DFT results

Task: estimate the r2SCAN meta-GGA result for an O interstitial (Oᵢ) in Hf₉Pd₄Au in P4/mmm.
Answer: binding energy of one added O atom 5.26 eV, volume that one added O atom takes up 9.0 Å³ and change of the cell's net moment with one O atom added 0.00 μB

Q: What does r2SCAN+rVV10 give for Bi₂BeTaVO₉ in Cm?
A: The net moment is 0.00 μB per atom.

Task: estimate the G0W0 from r2SCAN result for Sr₂TeBr₂ in P3̄m1.
Answer: computed band gap by G0W0 4.86 eV

When BaBi4Ti4O15 (orthorhombic Aurivillius, Cmc21) is measured, the optical gap is 3.2 eV (direct, UV-vis absorption).
Q: What does HSE06 hybrid DFT give for BaBi4Ti4O15 in Cc?
A: The computed band gap is 3.07 eV.

Q: What does r2SCAN meta-GGA give for orthorhombic zinc germanium nitride in Pna2₁?
A: The density is 6.05 g/cm³, the energy above competing phases is -231 meV/atom and the cohesive energy is 4.04 eV/atom.

Q: What does r2SCAN meta-GGA give for NaBiSe₂(001) in P4₁2₁2?
A: The surface energy is 0.27 J/m².

Task: estimate the r2SCAN meta-GGA result for the (111) surface of Sc7VO12 in C2/c.
Answer: adsorption energy of whole H2 in r2SCAN -0.12 eV

Task: estimate the r2SCAN meta-GGA result for CdIn3GeN5 in P21.
Answer: bulk modulus 147 GPa

Q: What does r2SCAN meta-GGA give for a neutral Ce vacancy (V_Ce) in CeTh₃O₈ in Pm3̄m?
A: The change of the net moment by a vacancy is 2 μB.

Q: What does r2SCAN meta-GGA give for the (110) surface of TiVMnFe in F-43m?
A: The work function is 4.45 eV.

Q: What does r2SCAN+U+rVV10 give for W₅Re₂O₂₂ in Cmc2₁?
A: The volume is 13.5 Å³ per atom.

Task: estimate the r2SCAN+rVV10 result for Cu₄HfTe₄ in I4̄2m.
Answer: net moment 0.00 μB per atom

Task: estimate the r2SCAN meta-GGA result for ordered Hf₀.₅Zr₀.₅I₄ in C2.
Answer: net moment 0.00 μB per atom

Q: What does r2SCAN meta-GGA give for barium aluminum niobate (Ba₂AlNbO₆) in R3̄m?
A: The energy of formation is -3.20 eV per atom.

Q: What does r2SCAN meta-GGA give for Hf₃TaFe₈ in P3m1?
A: The energy of formation is -0.20 eV per atom.

Task: estimate the r2SCAN meta-GGA result for CdV₂O₅ in Cmcm.
Answer: energy of formation -2.29 eV per atom

Q: What does r2SCAN meta-GGA give for TcAl in P4/mmm?
A: The shear modulus is 86 GPa and the Young's modulus is 222 GPa.

Task: estimate the r2SCAN meta-GGA result for Ni₂Pt₃(107) in I4/mmm.
Answer: surface energy 1.98 J/m²

Task: estimate the r2SCAN meta-GGA result for Ni₃AsTe₂ in P6₃/mmc.
Answer: net moment 0.00 μB per atom

Task: estimate the r2SCAN meta-GGA result for Ca₄AlTaO₈(001) in P2₁/c.
Answer: surface energy 1.00 J/m²

Task: estimate the r2SCAN meta-GGA result for Ba2La2Bi3 in R-3m.
Answer: density 6.15 g/cm³, energy above competing phases 105 meV/atom and cohesive energy 3.79 eV/atom

Task: estimate the DFT (PBEsol) result for La₂NiZn₂ in Cmcm.
Answer: volume 21.8 Å³ per atom

Q: What does r2SCAN meta-GGA give for the (100) surface of zinc iodate (Zn(IO₃)₂) in Pa3̄?
A: The ionization potential is 6.58 eV.

Task: estimate the r2SCAN+rVV10 result for lead hafnate (PbHfO₃) in R3c.
Answer: density 10.27 g/cm³, energy above competing phases 11 meV/atom and cohesive energy 6.48 eV/atom